{"formula": "amorphous SiO2 with 4.1 OH per nm²", "case": "band of the antisymmetric C-H stretch of CH3 bonded to N (the 3rd highest in wavenumber of 3 such; one mode per cell) at the reacting site before the step O-H* + (O)2Hf(NEtMe)2* → (O)3Hf(NEtMe)* + HNEtMe (earlier: Hf(NEtMe)4 binds at O-H and loses NEtMe as HNEtMe, then the grafted group loses NEtMe as HNEtMe to another O-H), 1.5 nm² cell", "xc": "DFT (PBEsol)", "remark": "such values missed their lab check in r2SCAN+rVV10; one small patch, and a learned potential made the glass", "vibrational frequency in the harmonic approximation [cm^-1]": 2917}